Task: estimate the B1WC result for NaLuO2 (P6_3/mmc) (uniaxial [1-100] strain of +1%).
Answer: calculated band gap 4.96 eV

Task: estimate the PBEsol result for TiNbRu2 (P4/mmm) (+3.6% [100]/[001] shear strain).
Answer: calculated band gap 0.00 eV

Q: What does PBEsol give for Al3GaN2AsSb (Pmm2)?
A: The calculated band gap is 0.00 eV.

Q: What does HSE06 give for palladium diantimonide (Pnnm)?
A: The calculated band gap is 0.00 eV.
Experiment gives PdSb2 (Pa-3) a band gap of 0 eV (a metal, no gap).